First-principles data

According to PBEsol, the (100) Mg2AgAlS4 surface (I-42m, #121) (film thickness 5.7 Å) has a calculated band gap of 1.71 eV. At the HSE06 level, Co2NiGa3 (P4/mmm, #123) shows a calculated band gap of 0.00 eV. At the r2SCAN level, a thin film exposing the (100) face of HfNbAg (t ≈ 8 Å, outermost Ag atoms replaced with Cu) shows a calculated band gap of 0.00 eV. According to HSE06, Y2Ge2O7 (C2/m, #12) has a calculated band gap of 5.89 eV.